First-principles data

Formula, Space group, Theory, Heat of formation [eV/atom]
NiFeF6, P4/m, r2SCAN+U, -2.19